| formula | system | functional | remark | result |
|---|---|---|---|---|
| the reaction Ru(CH2CHCHCH2)(PhEt)* → Ru(CH2CHCHCH)(PhEt)* + H* on Ru(0001) | PhEt: ethylbenzene | RPBE//rev-vdW-DF2 | this method puts whole depositions too far uphill; a bond is so stretched that an adsorbate may be little more than its pieces | reaction energy with each species adsorbed separately -0.80 eV |
| the reaction CH3CH(CH2)NCHCH* → CH3CH(CH)NCHCH* + H* on Ni/Si-terminated NiSi(010) (axes b < a < c) | - | rev-vdW-DF2 | not checked against measurements | reaction energy with each species adsorbed separately 0.51 eV |
| β-Si3N4(0001) with 6.0 NH2 and 6.0 NH per nm² | etch step (*N)2(*NH)Si(NH2) + HCl(g) → (*N)2(*NH)SiCl + NH3(g) (HCl replacing NH2), 1.50 nm² cell | RPBE//r²SCAN+rVV10 | not checked against measurements | E_rxn, isolated reactants to isolated products -0.49 eV; ΔE from separated reactants to adsorbed products, prior to desorption -0.51 eV; reaction energy of the product desorption step 0.02 eV |
| reaction Zr(CH3CH(CH2)CH3)F3* → Zr(CH3C(CH2)CH3)F3* + H* on Al-terminated D023-ZrAl3(110) | - | r²SCAN+rVV10//rev-vdW-DF2 | this method puts whole depositions too far uphill | reaction energy with each species adsorbed separately 0.10 eV |
| c-[CCCHCHCHCH]* + O* → c-[CCCCHCHCH]* + OH* on Rh(100) | - | r²SCAN+rVV10//rev-vdW-DF2 | not checked against measurements | reaction energy with each species adsorbed separately 1.20 eV |
| reaction AlH2(Me-amd)* → AlH(Me-amd)* + H* on Al-terminated NiAl(100) | Me-amd: N,N'-dimethylacetamidinate | optB88-vdW//rev-vdW-DF2 | this method puts whole depositions too far uphill | reaction energy with each species adsorbed separately 0.06 eV |
| low-cristobalite SiO2(101) carrying 4.9 single (Q³) SiOH groups per 100 Å² | reaction Mg-O-H* + SiH3(NiPr2) → Mg-O-SiH3* + HNiPr2 (next cycle's ligand exchange; following O-H* + MgCp2 → O-Mg(C5H5)* + CpH and then O-Mg(C5H5)* + H2O → O-Mg(OH)* + CpH; the grafted Mg is bonded to two O and one OH of the surface), 1.63 nm² cell | r²SCAN+rVV10 | not checked against measurements; the reference surface relaxed to a lower form; the starting fragment isn't quite the equation's; the surface rearranged as it relaxed | E(separated products) − E(separated reactants) -0.62 eV |
| the reaction CH2C(O)CHC(CH2)O* + O* → CH2C(O)CHC(CH)O* + OH* on Ir(100) | - | r²SCAN+rVV10//rev-vdW-DF2 | not checked against measurements | reaction energy with each species adsorbed separately -0.12 eV |
| amorphous Si2N2O with 1.7 NH2, 3.4 OH and 3.4 NH per nm² | etch step (*N)(*O)2Si(OH) + H2O(g) → (*N)(*O)Si(OH)2 + *OH (H2O breaking the Si-O back bond, with a neighbouring group of the surface as the proton's relay), at the Si that starts bonded to O at 1.62, O at 1.63, O at 1.63 and N at 1.71 Å, whose 1.63 Å bond breaks, 1.18 nm² cell | RPBE//r²SCAN+rVV10 | not checked against measurements; its edge-sharing tetrahedra may be unusually reactive; one patch of a glass that a learned potential made; one site of one small amorphous model; the surface is metastable, as it has a lower form | reaction energy from separated reactants to product 0.57 eV |
| TiF4* → TiF3* + F* on Si/Ti-terminated Ti5Si3(0001) | - | r²SCAN+rVV10//rev-vdW-DF2 | this method puts whole depositions too far uphill; run without spin, with rev-vdW-DF2's change with spin added; the program warned about an electronic state | reaction energy with each species adsorbed separately -1.32 eV |
| decomposition of surface-bound N2O to surface-bound N2 and O on Mo(110) with 1.8 coadsorbed CH2CHCHCH2 per nm² | 1.12 nm² cell | RPBE//rev-vdW-DF2 | not checked against measurements; the layer rearranges into a higher form than its reference, and a lower one may exist; an adsorbed state may be short-lived; it may split as it lands; the layer has a lower arrangement that the search missed | reaction energy with each species adsorbed separately -3.21 eV |
| reaction Ni(acac)2* + H* → Ni(acac)* + Hacac* on Al-terminated Ni2Al3(10-11) | Hacac: acetylacetone (enol), acac: acetylacetonate | r²SCAN+rVV10//rev-vdW-DF2 | this method puts whole depositions too far uphill | reaction energy with each species adsorbed separately -0.59 eV |
| reaction Al(acac)I* → Al(acac)* + I* on Al/Cu-terminated θ-CuAl2(101) | acac: acetylacetonate | r²SCAN+rVV10//rev-vdW-DF2 | this method puts whole depositions too far uphill | reaction energy with each species adsorbed separately 0.25 eV |